At the Stillinger-Weber (force field) level, HgZn5S6 (#21) shows a shear modulus (Hill average) of 26.15 GPa, a Young's modulus (Hill average) of 71.16 GPa, a Poisson's ratio (Hill average) of 0.361, a longitudinal speed of sound in a polycrystal of 4.991 km/s, a transverse speed of sound in a polycrystal of 2.330 km/s and an elastic Debye temperature of 284.6 K. According to PET-OMAD-S (machine-learned potential), scandium orthoniobate (#12) has a shear modulus (Hill average) of 49.72 GPa, a Young's modulus (Hill average) of 134.9 GPa, a Poisson's ratio (Hill average) of 0.356, a longitudinal speed of sound in a polycrystal of 7.361 km/s, a transverse speed of sound in a polycrystal of 3.479 km/s and an elastic Debye temperature of 488.3 K. At the PET-MAD-S 1.6 (machine-learned potential) level, MgPb2SSe2 (#36) shows a shear modulus (Hill average) of 15.64 GPa, a Young's modulus (Hill average) of 39.60 GPa, a Poisson's ratio (Hill average) of 0.266, a longitudinal speed of sound in a polycrystal of 2.790 km/s, a transverse speed of sound in a polycrystal of 1.575 km/s and an elastic Debye temperature of 172.6 K. According to PET-OMAD-S (machine-learned potential), CdScS2 (R-3m) has a shear modulus (Hill average) of 30.15 GPa, a Young's modulus (Hill average) of 77.72 GPa, an elastic constant C11 of 110.0 GPa, an elastic constant C12 of 33.69 GPa, an elastic constant C13 of 39.57 GPa and an elastic constant C33 of 107.1 GPa. According to PET-MAD-S 1.6 (machine-learned potential), V5Au (#65) has a shear modulus (Hill average) of 63.25 GPa, a Young's modulus (Hill average) of 169.1 GPa, a Poisson's ratio (Hill average) of 0.337, a longitudinal speed of sound in a polycrystal of 5.343 km/s, a transverse speed of sound in a polycrystal of 2.651 km/s and an elastic Debye temperature of 368.5 K. According to MACE-MPA-0 (machine-learned potential), Ti2WAl5 (Pmmm) has a shear modulus (Hill average) of 62.32 GPa, a Young's modulus (Hill average) of 163.1 GPa, a Poisson's ratio (Hill average) of 0.308, a longitudinal speed of sound in a polycrystal of 6.374 km/s, a transverse speed of sound in a polycrystal of 3.357 km/s and an elastic Debye temperature of 447.6 K. According to PET-OMAD-S (machine-learned potential), ZrTi2N3 (#187) has a shear modulus (Hill average) of 140.2 GPa, a Young's modulus (Hill average) of 352.8 GPa, an elastic constant C11 of 454.5 GPa, an elastic constant C12 of 154.8 GPa, an elastic constant C13 of 115.7 GPa and an elastic constant C33 of 506.2 GPa. At the PBEsol level, geikielite (magnesium titanium trioxide) shows a shear modulus (Hill average) of 88.80 GPa, a Young's modulus (Hill average) of 227.4 GPa, an elastic constant C11 of 328.9 GPa, an elastic constant C12 of 143.3 GPa, an elastic constant C13 of 90.83 GPa and an elastic constant C33 of 267.3 GPa. At the PET-OMat-S (machine-learned potential) level, HfBC (#194) shows a shear modulus (Hill average) of 151.5 GPa, a Young's modulus (Hill average) of 372.6 GPa, an elastic constant C11 of 570.3 GPa, an elastic constant C12 of 138.2 GPa, an elastic constant C13 of 156.1 GPa and an elastic constant C33 of 226.0 GPa. At the PBEsol level, Na2TiF6 (P-31m) shows a shear modulus (Hill average) of 24.31 GPa, a Young's modulus (Hill average) of 61.63 GPa, an elastic constant C11 of 69.78 GPa, an elastic constant C12 of 25.49 GPa and an elastic constant C13 of 33.05 GPa. At the PET-OMat-S (machine-learned potential) level, IrZnGa (#189) shows a shear modulus (Hill average) of 47.45 GPa, a Young's modulus (Hill average) of 128.7 GPa, an elastic constant C11 of 228.4 GPa, an elastic constant C12 of 157.8 GPa, an elastic constant C13 of 91.95 GPa and an elastic constant C33 of 217.8 GPa. At the SevenNet-l3i5 (machine-learned potential) level, Li4AgAu3Se4 (#12) shows a shear modulus (Hill average) of 5.42 GPa, a Young's modulus (Hill average) of 15.33 GPa, a Poisson's ratio (Hill average) of 0.415, a longitudinal speed of sound in a polycrystal of 2.408 km/s, a transverse speed of sound in a polycrystal of 0.919 km/s and an elastic Debye temperature of 110.0 K.